DFT-r2SCAN predicts that Sr2ZnIn3 (Pmm2) has an absorption cross section per unit volume of a small sphere in water from 400 to 700 nm of 27 μm²/μm³ and an absorption cross section per unit volume of a small sphere in water from 700 to 1350 nm of 3.6 μm²/μm³. DFT-r2SCAN predicts that AgGa (Pnma) has an absorption cross section per unit volume of a small sphere in water from 400 to 700 nm of 8.2 μm²/μm³ and an absorption cross section per unit volume of a small sphere in water from 700 to 1350 nm of 2.6 μm²/μm³. r2SCAN+rVV10 gives HfTaTe4 (C2/m) an absorption cross section per unit volume of a small sphere in water from 400 to 700 nm of 18 μm²/μm³ and an absorption cross section per unit volume of a small sphere in water from 700 to 1350 nm of 8.3 μm²/μm³. DFT-r2SCAN predicts that ScRhIrGa (Pmmm) has an absorption cross section per unit volume of a small sphere in water from 400 to 700 nm of 13 μm²/μm³ and an absorption cross section per unit volume of a small sphere in water from 700 to 1350 nm of 4.5 μm²/μm³. DFT-r2SCAN predicts that Sr2RuGa6 (P-3m1) has an absorption cross section per unit volume of a small sphere in water from 400 to 700 nm of 17 μm²/μm³ and an absorption cross section per unit volume of a small sphere in water from 700 to 1350 nm of 3.5 μm²/μm³. DFT-r2SCAN predicts that BaPtSn3 (I4mm) has an absorption cross section per unit volume of a small sphere in water from 400 to 700 nm of 15 μm²/μm³ and an absorption cross section per unit volume of a small sphere in water from 700 to 1350 nm of 5.5 μm²/μm³. DFT-r2SCAN predicts that SrIn7 (Fm-3m) has an absorption cross section per unit volume of a small sphere in water from 400 to 700 nm of 6.8 μm²/μm³ and an absorption cross section per unit volume of a small sphere in water from 700 to 1350 nm of 1.5 μm²/μm³. DFT-r2SCAN gives TiNbCr4 (F-43m) an absorption cross section per unit volume of a small sphere in water from 400 to 700 nm of 8.3 μm²/μm³ and an absorption cross section per unit volume of a small sphere in water from 700 to 1350 nm of 2.2 μm²/μm³. DFT-r2SCAN predicts that Sc2NbRu5Si2 (P4/mbm) has an absorption cross section per unit volume of a small sphere in water from 400 to 700 nm of 7.4 μm²/μm³ and an absorption cross section per unit volume of a small sphere in water from 700 to 1350 nm of 3.1 μm²/μm³. DFT-r2SCAN predicts that Sc3MgGa2 (P-3m1) has an absorption cross section per unit volume of a small sphere in water from 400 to 700 nm of 15 μm²/μm³ and an absorption cross section per unit volume of a small sphere in water from 700 to 1350 nm of 3.6 μm²/μm³. r2SCAN+rVV10 predicts that Ba6SbS2Cl3 (C2/m) has an absorption cross section per unit volume of a small sphere in water from 400 to 700 nm of 8.4 μm²/μm³ and an absorption cross section per unit volume of a small sphere in water from 700 to 1350 nm of 26 μm²/μm³. DFT-r2SCAN gives cubic holmium dihydride an absorption cross section per unit volume of a small sphere in water from 400 to 700 nm of 8.0 μm²/μm³ and an absorption cross section per unit volume of a small sphere in water from 700 to 1350 nm of 33 μm²/μm³. DFT-r2SCAN predicts that Nb5Rh4Ir (P4/mmm) has an absorption cross section per unit volume of a small sphere in water from 400 to 700 nm of 9.4 μm²/μm³ and an absorption cross section per unit volume of a small sphere in water from 700 to 1350 nm of 5.2 μm²/μm³. DFT-r2SCAN predicts that BaNi3P3 (Pm-3n) has an absorption cross section per unit volume of a small sphere in water from 400 to 700 nm of 38 μm²/μm³ and an absorption cross section per unit volume of a small sphere in water from 700 to 1350 nm of 3.9 μm²/μm³. DFT-r2SCAN predicts that Sr3Pt4Ge4 (Immm) has an absorption cross section per unit volume of a small sphere in water from 400 to 700 nm of 26 μm²/μm³ and an absorption cross section per unit volume of a small sphere in water from 700 to 1350 nm of 9.3 μm²/μm³. DFT-r2SCAN predicts that LaRuC2 (Amm2) has an absorption cross section per unit volume of a small sphere in water from 400 to 700 nm of 15 μm²/μm³ and an absorption cross section per unit volume of a small sphere in water from 700 to 1350 nm of 4.7 μm²/μm³. DFT-r2SCAN gives Sc2NbZn (P4/mmm) an absorption cross section per unit volume of a small sphere in water from 400 to 700 nm of 17 μm²/μm³ and an absorption cross section per unit volume of a small sphere in water from 700 to 1350 nm of 5.3 μm²/μm³. r2SCAN+rVV10 gives Au2SnTe (P21/m) an absorption cross section per unit volume of a small sphere in water from 400 to 700 nm of 13 μm²/μm³ and an absorption cross section per unit volume of a small sphere in water from 700 to 1350 nm of 3.0 μm²/μm³. DFT-r2SCAN predicts that Ti2Pt9Ga (P4/mmm) has an absorption cross section per unit volume of a small sphere in water from 400 to 700 nm of 7.1 μm²/μm³ and an absorption cross section per unit volume of a small sphere in water from 700 to 1350 nm of 2.7 μm²/μm³. DFT-r2SCAN gives Ca2Rh5Ga2Sn (P4/mbm) an absorption cross section per unit volume of a small sphere in water from 400 to 700 nm of 20 μm²/μm³ and an absorption cross section per unit volume of a small sphere in water from 700 to 1350 nm of 5.7 μm²/μm³. DFT-r2SCAN predicts that NbW5Mo6 (Immm) has an absorption cross section per unit volume of a small sphere in water from 400 to 700 nm of 9.9 μm²/μm³ and an absorption cross section per unit volume of a small sphere in water from 700 to 1350 nm of 4.2 μm²/μm³. DFT-r2SCAN gives CaScPt2Ga (I-4m2) an absorption cross section per unit volume of a small sphere in water from 400 to 700 nm of 19 μm²/μm³ and an absorption cross section per unit volume of a small sphere in water from 700 to 1350 nm of 8.7 μm²/μm³. DFT-r2SCAN predicts that CaYNi4 (F-43m) has an absorption cross section per unit volume of a small sphere in water from 400 to 700 nm of 19 μm²/μm³ and an absorption cross section per unit volume of a small sphere in water from 700 to 1350 nm of 4.4 μm²/μm³. DFT-r2SCAN gives La2MgAg3Sn4 (P-4m2) an absorption cross section per unit volume of a small sphere in water from 400 to 700 nm of 14 μm²/μm³ and an absorption cross section per unit volume of a small sphere in water from 700 to 1350 nm of 5.4 μm²/μm³. DFT-r2SCAN predicts that ScFeRu2C (P4/mmm) has an absorption cross section per unit volume of a small sphere in water from 400 to 700 nm of 9.3 μm²/μm³ and an absorption cross section per unit volume of a small sphere in water from 700 to 1350 nm of 4.1 μm²/μm³. DFT-r2SCAN predicts that Sr2Ag6ZnIn (C2/m) has an absorption cross section per unit volume of a small sphere in water from 400 to 700 nm of 34 μm²/μm³ and an absorption cross section per unit volume of a small sphere in water from 700 to 1350 nm of 4.0 μm²/μm³. DFT-r2SCAN predicts that Mg3PtCu2 (P-3m1) has an absorption cross section per unit volume of a small sphere in water from 400 to 700 nm of 19 μm²/μm³ and an absorption cross section per unit volume of a small sphere in water from 700 to 1350 nm of 2.3 μm²/μm³. DFT-r2SCAN gives Ti6PtAs2 (P-62m) an absorption cross section per unit volume of a small sphere in water from 400 to 700 nm of 14 μm²/μm³ and an absorption cross section per unit volume of a small sphere in water from 700 to 1350 nm of 3.8 μm²/μm³. DFT-r2SCAN gives Nb6CP2 (C2/m) an absorption cross section per unit volume of a small sphere in water from 400 to 700 nm of 11 μm²/μm³ and an absorption cross section per unit volume of a small sphere in water from 700 to 1350 nm of 4.1 μm²/μm³. DFT-r2SCAN predicts that Y3IrPt2Sn3 (P-62m) has an absorption cross section per unit volume of a small sphere in water from 400 to 700 nm of 11 μm²/μm³ and an absorption cross section per unit volume of a small sphere in water from 700 to 1350 nm of 4.7 μm²/μm³. DFT-r2SCAN gives D019 Mg3Al an absorption cross section per unit volume of a small sphere in water from 400 to 700 nm of 5.6 μm²/μm³ and an absorption cross section per unit volume of a small sphere in water from 700 to 1350 nm of 1.5 μm²/μm³. DFT-r2SCAN gives K3LiZn2F9 (P-3m1) an absorption cross section per unit volume of a small sphere in water from 400 to 700 nm of 2.1 μm²/μm³ and an absorption cross section per unit volume of a small sphere in water from 700 to 1350 nm of 17 μm²/μm³.